| formula | symmetry | case | functional | remark | result |
|---|---|---|---|---|---|
| monoclinic HfO2 | - | complex formed by Y replacing Hf and N replacing O | hybrid DFT (HSE06) | N_O(+5) may not be converged | pairing energy for (N_O-Y_Hf) (q = +4) from N_O (q = +5) + Y_Hf (q = -1) (isolated defects minus complex) 1.40 eV |
| trigonal BaGe4O9 | No. 150 | interstitial H atom | DD-RSH-CAM | The perfect crystal gains by a distortion that a defect or a carrier set off in another calculation, so it is probably unstable at 0 K, and these numbers are for the undistorted form | (1−/1+) thermodynamic transition level above the valence band edge 5.92 eV; (1−/1+) thermodynamic transition level below the conduction band edge 1.59 eV |
| cubic NiGaCr4Se8 | No. 216 | (111) face, Cr termination above Ni, from the bulk band edges | hybrid DFT (HSE06) | - | ionization energy 4.4 eV |
| monoclinic ZnAs2 | No. 14 | Si replacing As, Wyckoff position 4e at (0.39, 0.58, 0.72) | hybrid DFT (HSE06) | - | (1−/0) thermodynamic transition level above the valence band edge 0.03 eV; (1−/0) thermodynamic transition level below the conduction band edge 0.88 eV |